DFT results

## Sr₂TiIrO₆ (P4/mmm)
LDA results
density of states within about 0.2 eV of the Fermi level: 0.371 states/eV per atom
shear modulus (Hill average): 104.2 GPa
Young's modulus (Hill average): 268.9 GPa
elastic constant C11: 341.4 GPa
elastic constant C12: 168.0 GPa
elastic constant C13: 129.6 GPa

## Ga₂PAs (Ima2)
PBEsol results
energy of formation: -0.35 eV/atom

## TaMo2ReS8 (Pmm2), +2% biaxial strain in the (010) plane
LDA results
hole mass (harmonic mean over directions): 0.629 m_e

## SnMgSeTe (R3m)
PET-OMAD-S (machine-learned potential) results
shear modulus (Hill average): 23.81 GPa
Young's modulus (Hill average): 61.19 GPa
elastic constant C11: 79.07 GPa
elastic constant C12: 30.60 GPa
elastic constant C13: 35.39 GPa
elastic constant C33: 66.12 GPa

## MgCd₃O₄ (P3m1), under uniaxial strain of -1% in the [0001] direction
LDA results
mean transverse strain: 0.454 %

## GeSb₂Te₄, 2D form, +1.5% equibiaxial in-plane strain
PBE results
remark: doubtful: the gap is so narrow that the bands may be inverted
hole mass (harmonic mean over directions): 0.258 m_e

## CuScTe₂ (R3̄m)
PBE results
energy of formation: -0.62 eV/atom

## BeCdHgSe₃ (P3m1)
LDA results
volume: 23.6 Å³/atom